| compound | space group | theory | 4d orbital population per Zr atom (occupied states) | barycentre of the filled part of the Zr 4d band referenced to the Fermi energy [eV] | 4d orbital population per Ru atom (occupied states) | barycentre of the filled part of the Ru 4d band referenced to the Fermi energy [eV] |
|---|---|---|---|---|---|---|
| triclinic Ru2Zr13 | P-1 | r2SCAN meta-GGA | 3.1 | -1.52 | 7.4 | -2.69 |